Calculated properties

Q: What does DFT-r2SCAN give for tetragonal Fe8RuSi15 in I4mm, No. 107?
A: The density of states within about 0.4 eV of the Fermi level is 0.365 states/eV per atom.

Q: What does r2SCAN+rVV10 give for the (10-10) surface plane of trigonal FeCo3Pd2 in P-3m1, No. 164 (9.0 Å slab)?
A: The net moment is 1.56 μB per atom.